First-principles data

reaction TiCpCl3* → TiCl3* + (Cp)* on Si-terminated C54-TiSi2(111) precovered with 7.3 CH3 per nm², simulation cell of 1.36 nm² in the surface plane | harmonic transition-state theory on r²SCAN+rVV10//rev-vdW-DF2 (remark: the same calculation in rev-vdW-DF2 missed its lab check on clean surfaces' barriers; the surface itself rearranges; the layer rearranges into a lower form than its reference; counts from the reactant's rearranged layer; the top may be too high, as its layer is in a higher form than the reactant's; may include a further rebuilding of the surface; only an estimate, as no saddle converged; may be too fast, as any rise to the separated fragments isn't counted) | log10 of the forward rate constant in s⁻¹ (200 °C): -18.6 | log10 of the forward rate constant in s⁻¹ (300 °C): -12.8 | log10 of the forward rate constant in s⁻¹ (400 °C): -8.6
reaction SiH3N(CH3)2* → SiH2N(CH3)2* + H* on Si-terminated PtSi(011) (axes b < a < c) precovered with 3.8 CH2CHCH2 per nm², simulation cell of 1.58 nm² in the surface plane | harmonic transition-state theory on rev-vdW-DF2 (remark: this method missed its lab check on clean surfaces' barriers; may be too fast, as any rise to the separated fragments isn't counted) | log10 of the forward rate constant in s⁻¹ (200 °C): 5.4 | log10 of the forward rate constant in s⁻¹ (300 °C): 6.1 | log10 of the forward rate constant in s⁻¹ (400 °C): 6.6
CH3OH* → CH3O* + H* on EtCp-precovered Ir(211) (1.6 EtCp/nm²), simulation cell of 1.82 nm² in the surface plane | harmonic transition-state theory on optB88-vdW//rev-vdW-DF2 (remark: the same calculation in rev-vdW-DF2 missed its lab check on clean surfaces' barriers) | log10 of the forward rate constant in s⁻¹ (200 °C): 10.2 | log10 of the forward rate constant in s⁻¹ (300 °C): 10.7 | log10 of the forward rate constant in s⁻¹ (400 °C): 11.0 | log10 of the backward rate constant in s⁻¹ (300 °C, per site at unit coverages): 3.2
splitting of SiCl3CH3* into CH3* + SiCl3* on the mixed silicon/titanium-terminated Ti5Si3(0001) surface | harmonic transition-state theory on RPBE//rev-vdW-DF2 (remark: the program warned about an electronic state; only an estimate, as no saddle converged; the reactant is unbound in this method, so this means little) | log10 of the forward rate constant in s⁻¹ (200 °C): 9.5 | log10 of the forward rate constant in s⁻¹ (300 °C): 10.1 | log10 of the forward rate constant in s⁻¹ (400 °C): 10.6
dissociation of adsorbed CH3OH into adsorbed CH3 and OH on Mo(321) with 1.2 ethylbenzene (PhEt) molecules per nm² already adsorbed, 1.67 nm² cell, PhEt: ethylbenzene | harmonic transition-state theory on r²SCAN+rVV10//rev-vdW-DF2 (remark: the same calculation in rev-vdW-DF2 missed its lab check on clean surfaces' barriers) | log10 of the forward rate constant in s⁻¹ (200 °C): 5.3 | log10 of the forward rate constant in s⁻¹ (300 °C): 6.6 | log10 of the forward rate constant in s⁻¹ (400 °C): 7.5 | log10 of the backward rate constant in s⁻¹ (300 °C, per site at unit coverages): -17.6
reaction Ru(C2H5)Cp(CO)2* + O* → Ru(C2H5)Cp(CO)* + CO2* on Ru(0001) precovered with 5.0 O per nm², simulation cell of 1.59 nm² in the surface plane | harmonic transition-state theory on r²SCAN+rVV10//rev-vdW-DF2 (remark: the same calculation in rev-vdW-DF2 missed its lab check on clean surfaces' barriers; the barrier may be too low, as DFT didn't follow the whole path; DFT didn't follow the whole path; may be too fast, as any rise to the separated fragments isn't counted) | log10 of the forward rate constant in s⁻¹ (200 °C, per site at unit coverages): -4.0 | log10 of the forward rate constant in s⁻¹ (300 °C, per site at unit coverages): -1.2 | log10 of the forward rate constant in s⁻¹ (400 °C, per site at unit coverages): 0.8
the reaction SiH2Cl2* → SiH2Cl* + Cl* on Co/Si-terminated CoSi(100) precovered with 13.7 Si per nm², 1.17 nm² cell | harmonic transition-state theory on RPBE//rev-vdW-DF2 (remark: the reactant is unbound in this method, so this means little) | log10 of the forward rate constant in s⁻¹ (200 °C): 4.2 | log10 of the forward rate constant in s⁻¹ (300 °C): 5.6 | log10 of the forward rate constant in s⁻¹ (400 °C): 6.5
the reaction N(CH3)3* → CH3N(CH2)CH3* + H* on Al/Cu-terminated η2-CuAl(001) (axes b < c < a) | harmonic transition-state theory on optB88-vdW//rev-vdW-DF2 (remark: the same calculation in rev-vdW-DF2 missed its lab check on barriers) | log10 of the forward rate constant in s⁻¹ (200 °C): -2.1 | log10 of the forward rate constant in s⁻¹ (300 °C): 0.5 | log10 of the forward rate constant in s⁻¹ (400 °C): 2.3 | log10 of the backward rate constant in s⁻¹ (300 °C, per site at unit coverages): -1.6 | log10 of the reaction probability per collision from the gas (300 °C): -5.7
splitting of SiH2SiH* into SiH2* + SiH* on the mixed cobalt/silicon-terminated CoSi2(110) surface | harmonic transition-state theory on optB88-vdW//rev-vdW-DF2 (remark: the same calculation in rev-vdW-DF2 missed its lab check on barriers; the barrier may be far too high, as the path may not begin at the reactant's lowest pose; no saddle, as the path falls straight to the products) | log10 of the forward rate constant in s⁻¹ (200 °C): 5.8 | log10 of the forward rate constant in s⁻¹ (300 °C): 7.1 | log10 of the forward rate constant in s⁻¹ (400 °C): 8.0 | log10 of the backward rate constant in s⁻¹ (300 °C, per site at unit coverages): 9.0
reaction Al(CH3CH(CH2)CH3)3F* + ZrF3* → Al(CH3CH(CH2)CH3)2F* + Zr(CH3CH(CH2)CH3)F3* on Al-terminated D023-ZrAl3(110) | harmonic transition-state theory on optB88-vdW//rev-vdW-DF2 (remark: the same calculation in rev-vdW-DF2 missed its lab check on barriers; the barrier may be too low, as DFT didn't follow the whole path) | log10 of the forward rate constant in s⁻¹ (200 °C, per site at unit coverages): 8.2 | log10 of the forward rate constant in s⁻¹ (300 °C, per site at unit coverages): 8.7 | log10 of the forward rate constant in s⁻¹ (400 °C, per site at unit coverages): 9.0 | log10 of the backward rate constant in s⁻¹ (300 °C, per site at unit coverages): 4.2
the reaction AlCl3* → AlCl2* + Cl* on Al-terminated γ-TiAl(110) precovered with 6.6 I per nm², 1.37 nm² cell | harmonic transition-state theory on RPBE//rev-vdW-DF2 (remark: the surface itself rearranges; the barrier may be far too high, as the path may not begin at the reactant's lowest pose; may include a further rebuilding of the surface; may be too fast, as any rise to the separated fragments isn't counted) | log10 of the forward rate constant in s⁻¹ (200 °C): -0.5 | log10 of the forward rate constant in s⁻¹ (300 °C): 1.6 | log10 of the forward rate constant in s⁻¹ (400 °C): 3.1
H transfer to the surface (Si3H8* → SiH3SiH2SiH2* + H*) on the Si-terminated TaSi2(10-12) slab with a preadsorbed F layer of 15.7 atoms nm⁻², simulation cell of 1.53 nm² in the surface plane | harmonic transition-state theory on optB88-vdW//rev-vdW-DF2 (remark: the same calculation in rev-vdW-DF2 missed its lab check on clean surfaces' barriers; the surface itself rearranges; the layer rearranges into a lower form than its reference; an adsorbed state may be short-lived; it may split as it lands; the layer has a lower arrangement that the search missed; counts from the reactant's rearranged layer; the search may have missed a lower arrangement of the layer; may include a further rebuilding of the surface) | log10 of the forward rate constant in s⁻¹ (200 °C): 4.1 | log10 of the forward rate constant in s⁻¹ (300 °C): 5.6 | log10 of the forward rate constant in s⁻¹ (400 °C): 6.6
reaction Al(CH3)* → Al* + CH3* on Al/Rh-terminated RhAl(110) precovered with 15.8 Al per nm², simulation cell of 1.01 nm² in the surface plane | harmonic transition-state theory on RPBE//rev-vdW-DF2 (remark: the surface itself rearranges) | log10 of the forward rate constant in s⁻¹ (200 °C): 2.7 | log10 of the forward rate constant in s⁻¹ (300 °C): 4.3 | log10 of the forward rate constant in s⁻¹ (400 °C): 5.5 | log10 of the backward rate constant in s⁻¹ (300 °C, per site at unit coverages): 6.5
Ta(CH3O)2(NH2)* decomposition to Ta(CH3O)(NH2)* and CH3O* over the N-terminated (10-11) facet of epsilon-TaN | harmonic transition-state theory on RPBE//rev-vdW-DF2 | log10 of the forward rate constant in s⁻¹ (200 °C): 9.6 | log10 of the forward rate constant in s⁻¹ (300 °C): 10.3 | log10 of the forward rate constant in s⁻¹ (400 °C): 10.8 | log10 of the backward rate constant in s⁻¹ (300 °C, per site at unit coverages): 5.8
reaction Ni(CH2CHCH2)(Cp)* → Ni(cyclo[CCHCHCHCH])(CH2CHCH2)* + H* on Ni/Si-terminated NiSi(111) precovered with 2.6 Si per nm², simulation cell of 1.16 nm² in the surface plane | harmonic transition-state theory on r²SCAN+rVV10//rev-vdW-DF2 (remark: the same calculation in rev-vdW-DF2 missed its lab check on clean surfaces' barriers; may be too fast, as any rise to the separated fragments isn't counted) | log10 of the forward rate constant in s⁻¹ (200 °C): -0.6 | log10 of the forward rate constant in s⁻¹ (300 °C): 1.8 | log10 of the forward rate constant in s⁻¹ (400 °C): 3.5 | log10 of the reaction probability per collision from the gas (300 °C): -0.1
decomposition of SiH3CH3* to CH3* + SiH3* on t-WSi2(112) with Si termination and a precoverage of 8.0 Cl/nm², simulation cell of 1.24 nm² in the surface plane | harmonic transition-state theory on optB88-vdW//rev-vdW-DF2 (remark: the same calculation in rev-vdW-DF2 missed its lab check on clean surfaces' barriers; the surface itself rearranges; the layer rearranges into a lower form than its reference; the layer has a lower arrangement that the search missed; counts from the reactant's rearranged layer; the top may be too high, as its layer is in a higher form than the reactant's; may include a further rebuilding of the surface; only an estimate, as no saddle converged) | log10 of the forward rate constant in s⁻¹ (200 °C): -23.6 | log10 of the forward rate constant in s⁻¹ (300 °C): -17.7 | log10 of the forward rate constant in s⁻¹ (400 °C): -13.6